{"compound": "CsRbGeBr4", "space_group": "I4mm", "system": "-2% biaxial strain in the (110) plane", "method": "r2SCAN+D3(BJ)-ATM", "remark": "doubtful", "average high-frequency dielectric constant": 4.848, "orientationally averaged refractive index in the long-wavelength limit": 2.202}